DFT results

| Compound | Space group | System | Functional | Calculated band gap E_g [eV] | experiment |
|---|---|---|---|---|---|
| Rb3C6H2 | R-3m | - | r2SCAN+rVV10 | 0.00 | - |
| BrCl2Na | R-3m | - | DD-r2SCANH with spin-orbit coupling | 4.52 | - |
| Ba2Bi3K2Na | I-42m | - | r2SCAN+rVV10 | 0.00 | - |
| Li2S4SbY | C2 | - | hybrid DFT (HSE06) | 1.34 | - |
| AuC3N3Zn | Aem2 | - | hybrid DFT (HSE06) | 4.64 | - |
| Cs2F6Hf | P-3m1 | - | hybrid DFT (HSE06) | 9.57 | - |
| HRbTe | P6_3mc | - | DFT (r2SCAN) | 2.90 | - |
| HgS2Tl2 | P2_1/c | non-spin-polarized | r2SCAN+rVV10 | 1.14 | - |
| BRe2 | P-3m1 | - | r2SCANh | 0.00 | BRe2 (hexagonal): band gap = 0 eV (a metal, no gap) |
| BeCsO4V | F-43m | - | hybrid DFT (HSE06) | 4.96 | - |
| NiPdSb2 | P-3m1 | - | DFT (r2SCAN) | 0.00 | - |
| O5SZr | I-4m2 | - | an optimally tuned hybrid with spin-orbit coupling | 6.21 | - |